First-principles data

Calculations on single Sr atom on unsupported 1H-phase MoSe2 monolayer with one substitutional O at an upper-face Se site (at the transition state for passing through) with r2SCAN+rVV10 yield a nearest-neighbour Sr–Se distance of 2.68 angstrom and an E_def of the sheet of 6.35 eV.